r²SCAN+rVV10 run on Na₂AgYBr₆ (R3) finished: average Bader volume per Na atom = 9.5 Å^3, average Bader volume per Ag atom = 20.6 Å^3, average Bader volume per Y atom = 14.8 Å^3, average Bader volume per Br atom = 39.2 Å^3
r²SCAN run on Y₂Ni₄IrGe₃ (P-4m2) finished: average Bader volume per Y atom = 14.7 Å^3, average Bader volume per Ni atom = 14.0 Å^3, average Bader volume per Ir atom = 20.8 Å^3, average Bader volume per Ge atom = 17.1 Å^3
r²SCAN run on Ba₈Ni₆N₇ (C2/c) finished: average Bader volume per Ba atom = 27.5 Å^3, average Bader volume per Ni atom = 20.8 Å^3, average Bader volume per N atom = 15.5 Å^3
r²SCAN+rVV10 run on Sr2GeSe2S2 (P21/m) finished: average Bader volume per Sr atom = 19.2 Å^3, average Bader volume per Ge atom = 13.3 Å^3, average Bader volume per Se atom = 36.7 Å^3, average Bader volume per S atom = 29.0 Å^3
r²SCAN run on LaCoRhGe₂ (I-4m2) finished: average Bader volume per La atom = 21.1 Å^3, average Bader volume per Co atom = 14.2 Å^3, average Bader volume per Rh atom = 19.3 Å^3, average Bader volume per Ge atom = 18.2 Å^3
r²SCAN run on LiLu₂OsO₆ (P2₁/c) finished: average Bader volume per Li atom = 2.9 Å^3, average Bader volume per Lu atom = 11.6 Å^3, average Bader volume per Os atom = 10.4 Å^3, average Bader volume per O atom = 12.3 Å^3
r²SCAN run on CaCuZn (Pmma) finished: average Bader volume per Ca atom = 14.5 Å^3, average Bader volume per Cu atom = 22.8 Å^3, average Bader volume per Zn atom = 24.4 Å^3
r²SCAN+U run on Ca₂Mn₂O₅ (Pbam) finished: average Bader volume per Ca atom = 11.4 Å^3, average Bader volume per Mn atom = 8.7 Å^3, average Bader volume per O atom = 12.6 Å^3
r²SCAN run on CrMnCoSi (F-43m) finished: average Bader volume per Cr atom = 9.6 Å^3, average Bader volume per Mn atom = 11.2 Å^3, average Bader volume per Co atom = 11.3 Å^3, average Bader volume per Si atom = 12.6 Å^3
r²SCAN run on Li₄InSbO₆ (C2) finished: average Bader volume per Li atom = 3.2 Å^3, average Bader volume per In atom = 11.2 Å^3, average Bader volume per Sb atom = 8.8 Å^3, average Bader volume per O atom = 14.6 Å^3
r²SCAN+U+rVV10 run on CdMnIn2Cl6 (R-3) finished: average Bader volume per Cd atom = 15.3 Å^3, average Bader volume per Mn atom = 11.0 Å^3, average Bader volume per In atom = 30.1 Å^3, average Bader volume per Cl atom = 28.4 Å^3
r²SCAN run on Lu2Ge2O7 (C2/m) finished: average Bader volume per Lu atom = 12.6 Å^3, average Bader volume per Ge atom = 7.3 Å^3, average Bader volume per O atom = 15.6 Å^3
r²SCAN run on Y₂Cu₅Zn₅ (Pmmm) finished: average Bader volume per Y atom = 16.0 Å^3, average Bader volume per Cu atom = 15.8 Å^3, average Bader volume per Zn atom = 15.1 Å^3
r²SCAN run on Rb₂PbMgF₆ (Fm-3m) finished: average Bader volume per Rb atom = 25.4 Å^3, average Bader volume per Pb atom = 20.2 Å^3, average Bader volume per Mg atom = 4.5 Å^3, average Bader volume per F atom = 15.8 Å^3
r²SCAN run on Mg₃Rh₂PtZn₃ (P-62m) finished: average Bader volume per Mg atom = 5.5 Å^3, average Bader volume per Rh atom = 22.5 Å^3, average Bader volume per Pt atom = 28.0 Å^3, average Bader volume per Zn atom = 15.8 Å^3
r²SCAN+rVV10 run on SbNH3F6 (C2/c) finished: average Bader volume per Sb atom = 8.1 Å^3, average Bader volume per N atom = 10.9 Å^3, average Bader volume per H atom = 2.1 Å^3, average Bader volume per F atom = 14.7 Å^3
r²SCAN+rVV10 run on CsAgSb2Cl8 (P-1) finished: average Bader volume per Cs atom = 36.9 Å^3, average Bader volume per Ag atom = 23.9 Å^3, average Bader volume per Sb atom = 20.7 Å^3, average Bader volume per Cl atom = 30.7 Å^3
r²SCAN run on KNa₂H₃ (P-3m1) finished: average Bader volume per K atom = 21.4 Å^3, average Bader volume per Na atom = 10.4 Å^3, average Bader volume per H atom = 18.8 Å^3
r²SCAN run on Sr₂AuAl (P2₁/m) finished: average Bader volume per Sr atom = 23.5 Å^3, average Bader volume per Au atom = 45.8 Å^3, average Bader volume per Al atom = 33.8 Å^3
r²SCAN+U+rVV10 run on CdI2-type VI₂ (P-3m1) finished: average Bader volume per V atom = 13.3 Å^3, average Bader volume per I atom = 42.2 Å^3
r²SCAN+rVV10 run on RaSr₃I₈ (R-3m) finished: average Bader volume per Ra atom = 34.0 Å^3, average Bader volume per Sr atom = 20.9 Å^3, average Bader volume per I atom = 57.3 Å^3
r²SCAN run on TiNiAs (Pnma) finished: average Bader volume per Ti atom = 10.4 Å^3, average Bader volume per Ni atom = 12.2 Å^3, average Bader volume per As atom = 18.2 Å^3
r²SCAN run on K₂Si₄O₉ (P6₃/m) finished: average Bader volume per K atom = 18.6 Å^3, average Bader volume per Si atom = 2.7 Å^3, average Bader volume per O atom = 14.7 Å^3
r²SCAN run on BaSc₄Al₅ (P4/mmm) finished: average Bader volume per Ba atom = 27.7 Å^3, average Bader volume per Sc atom = 12.9 Å^3, average Bader volume per Al atom = 27.6 Å^3
r²SCAN run on La₃IrPt (C2/m) finished: average Bader volume per La atom = 28.1 Å^3, average Bader volume per Ir atom = 35.0 Å^3, average Bader volume per Pt atom = 36.0 Å^3
r²SCAN run on Ca2PdGe2 (C2/m) finished: average Bader volume per Ca atom = 14.3 Å^3, average Bader volume per Pd atom = 24.5 Å^3, average Bader volume per Ge atom = 27.9 Å^3
r²SCAN run on Li₄Ge (P2₁3) finished: average Bader volume per Li atom = 4.1 Å^3, average Bader volume per Ge atom = 64.4 Å^3
r²SCAN run on Ca₂ZnAs₂ (Cmc2₁) finished: average Bader volume per Ca atom = 14.5 Å^3, average Bader volume per Zn atom = 16.3 Å^3, average Bader volume per As atom = 36.6 Å^3
r²SCAN run on LaRuB₄ (Pbam) finished: average Bader volume per La atom = 17.3 Å^3, average Bader volume per Ru atom = 14.4 Å^3, average Bader volume per B atom = 8.8 Å^3
r²SCAN run on YAl₃O₆ (C2/c) finished: average Bader volume per Y atom = 12.0 Å^3, average Bader volume per Al atom = 3.4 Å^3, average Bader volume per O atom = 14.1 Å^3
r²SCAN run on MgPd₂Al (P4/mmm) finished: average Bader volume per Mg atom = 5.6 Å^3, average Bader volume per Pd atom = 24.0 Å^3, average Bader volume per Al atom = 6.4 Å^3
r²SCAN run on Sn₂IF₃ (C222₁) finished: average Bader volume per Sn atom = 23.7 Å^3, average Bader volume per I atom = 47.1 Å^3, average Bader volume per F atom = 14.9 Å^3